We ran GGA-PBEsol on Be7HgS6Se2 [P3m1] and found that its strong optical absorption onset E_onset at 10 μm⁻¹ is 3.670 eV, its optical reflectance for 589 nm light is 21.46 %, its index of refraction n for 589 nm light is 2.724, its absorption index k at 589 nm is 0.061, its index of refraction n for 193 nm light is 3.382 and its absorption index k at 193 nm is 2.517.
We ran GW (G0W0 from PBEsol) on rhombohedral S [R-3] ((11-20) in-plane biaxial strain of -2.25%, no out-of-plane cell relaxation) and found that its strong optical absorption onset E_onset at 10 μm⁻¹ is 4.499 eV, its optical reflectance for 589 nm light is 17.19 %, its index of refraction n for 589 nm light is 2.417, its absorption index k at 589 nm is 0.000, its index of refraction n for 193 nm light is 2.215 and its absorption index k at 193 nm is 1.565. As measured, unstrained S (Fddd) has a refractive index of 2.038 (native sulphur).